Computed values

Within DFT (PBEsol), Co (cobalt) (P6_3/mmc, no. 194) (under [10-10] uniaxial tensile stress) (remark: past the first instability in PBEsol) is found to have a transverse strain along [-12-10] at 12.5% tensile strain of -3.0 %, a transverse strain along [-12-10] at 15% tensile strain of -3.2 %, a transverse strain along [-12-10] at 17.5% tensile strain of -3.3 %, a transverse strain along [-12-10] at 20% tensile strain of -3.3 %, a transverse strain along [-12-10] at 22.5% tensile strain of -3.4 % and a transverse strain along [-12-10] at 25% tensile strain of -3.4 %.

Within r2SCAN meta-GGA, NbAl3 (niobium trialuminide) (I4/mmm, no. 139) (D0₂₂, [111] uniaxial-stress tension (transverse and shear stresses zero)) (remark: past the first instability in r2SCAN) is found to have a lateral strain normal to both the tensile axis and [1-10] at 30% elongation of -6.8 %.

NiAl (nickel monoaluminide) (Pm-3m, no. 221) (relaxed [100] tensile loading at a fixed hydrostatic pressure of 8 GPa, with the pressurized crystal as the stress and strain reference) was studied in r2SCAN meta-GGA (remark: past the first instability in r2SCAN), where its lateral strain normal to both the tensile axis and [010] at 37.5% elongation equals -10.7 %.

Within r2SCAN meta-GGA, BAs (boron arsenide) (F-43m, no. 216) (tensile axis [111], superimposed isotropic tension held at 2 GPa, remaining stresses relaxed, with the hydrostatically expanded crystal as the stress and strain reference) is found to have a transverse strain along [1-10] at 1% tensile strain of -0.1 %, a transverse strain along [1-10] at 2.5% tensile strain of -0.2 %, a transverse strain along [1-10] at 5% tensile strain of -0.3 %, a transverse strain along [1-10] at 7.5% tensile strain of -0.4 %, a transverse strain along [1-10] at 10% tensile strain of -0.5 % and a transverse strain along [1-10] at 12.5% tensile strain of -0.5 %.

Within r2SCAN meta-GGA, RuSi (ruthenium monosilicide) (Pm-3m, no. 221) (compressive loading in the [110] direction, uniaxial stress state) (remark: run without spin, though a magnetic state lies lower at the highest stress; past the first instability in r2SCAN) is found to have a transverse strain along [001] at 10% compressive strain of 3.2 %, a transverse strain along [001] at 12% compressive strain of 5.2 %, a transverse strain along [001] at 12.9% compressive strain of 6.4 %, a transverse strain along [001] at 14% compressive strain of 8.1 % and a transverse strain along [001] at 16% compressive strain of 11.4 %.

Within r2SCAN meta-GGA, HfB2 (P6/mmm) (AlB2-type structure, in tension along [0001], other stresses relaxed) is found to have a transverse strain along [2-1-10] at 1% tensile strain of -0.2 %, a transverse strain along [2-1-10] at 2.5% tensile strain of -0.4 %, a transverse strain along [2-1-10] at 5% tensile strain of -0.8 %, a transverse strain along [2-1-10] at 7.5% tensile strain of -1.1 %, a transverse strain along [2-1-10] at 10% tensile strain of -1.5 % and a transverse strain along [2-1-10] at 12.5% tensile strain of -1.7 %.

Ordered Bi-for-Mo substitution (1 per 16 Mo sites) in Mo (molybdenum) (Im-3m, no. 229) (Mo15Bi cell in Pm-3m, no net charge, uniaxial-stress tension in [100], other stress components zero) was studied in r2SCAN meta-GGA, where its transverse strain along [010] at 13.5% tensile strain equals -4.1 %, its transverse strain along [010] at 15% tensile strain equals -4.7 % and its transverse strain along [010] at 17.5% tensile strain equals -5.6 %.

Within r2SCAN meta-GGA, TaAl3 (tantalum trialuminide) (I4/mmm, no. 139) (D0₂₂ type, tensile loading along [100] superimposed on 4 GPa hydrostatic pressure held fixed, remaining stresses relaxed, stress and strain referred to the pressurized reference state) (remark: past the first instability in r2SCAN) is found to have a transverse strain along [010] at 13.8% tensile strain of -5.6 %, a transverse strain along [010] at 14.6% tensile strain of -6.2 %, a transverse strain along [010] at 15% tensile strain of -6.7 %, a transverse strain along [010] at 15.6% tensile strain of -7.4 %, a transverse strain along [010] at 16.2% tensile strain of -9.7 % and a transverse strain along [010] at 17.5% tensile strain of -19.2 %.

PtAl2 (platinum dialuminide) (Fm-3m, no. 225) (fluorite structure, [100] tension at a constant hydrostatic pressure of 8 GPa, other stress components relaxed, stress and strain relative to the hydrostatic state) was studied in r2SCAN meta-GGA (remark: past the first instability in r2SCAN), where its lateral strain normal to both the tensile axis and [010] at 40% elongation equals -11.8 %, its lateral strain normal to both the tensile axis and [010] at 42.5% elongation equals -12.2 %, its lateral strain normal to both the tensile axis and [010] at 45% elongation equals -12.6 %, its lateral strain normal to both the tensile axis and [010] at 47.5% elongation equals -12.9 %, its lateral strain normal to both the tensile axis and [010] at 50% elongation equals -13.3 % and its lateral strain normal to both the tensile axis and [010] at 52.5% elongation equals -13.6 %.

Al3Sc (scandium trialuminide) (Pm-3m, no. 221) (L12 structure, tension along [100] at a constant negative pressure of −2 GPa, other stresses relaxed, stress and strain taken relative to the hydrostatic state) was studied in r2SCAN meta-GGA (remark: past the first instability in r2SCAN), where its lateral strain normal to both the tensile axis and [010] at 12.5% elongation equals -1.6 %, its lateral strain normal to both the tensile axis and [010] at 15% elongation equals -1.9 %, its lateral strain normal to both the tensile axis and [010] at 17.5% elongation equals -2.2 %, its lateral strain normal to both the tensile axis and [010] at 20% elongation equals -2.4 %, its lateral strain normal to both the tensile axis and [010] at 22.5% elongation equals -2.5 % and its lateral strain normal to both the tensile axis and [010] at 25% elongation equals -2.7 %.

Within r2SCAN meta-GGA, ordered C-for-N substitution (1 per 8 N sites) in TiN (titanium nitride) (Fm-3m, no. 225) (neutral Ti8N7C cell of symmetry Fm-3m, in tension along [100], other stresses relaxed) is found to have a transverse strain along [010] at 1% tensile strain of -0.2 %, a transverse strain along [010] at 2.5% tensile strain of -0.4 %, a transverse strain along [010] at 5% tensile strain of -0.8 %, a transverse strain along [010] at 7.5% tensile strain of -1.2 %, a transverse strain along [010] at 10% tensile strain of -1.5 % and a transverse strain along [010] at 12.5% tensile strain of -1.9 %.

Ordered C-for-N substitution (1 per 8 N sites) in AlN (aluminum nitride) (P6_3mc, no. 186) (Al8N7C on the wurtzite lattice, uncharged Cm cell, tensile loading in the [0001] direction, other stresses held at zero) was studied in r2SCAN meta-GGA (remark: the structure may change to another form before the highest stress; the cell distorts with no load, and only one orientation of that was followed), where its lateral strain normal to both the tensile axis and [11-20] at 18.4% elongation equals -1.3 %.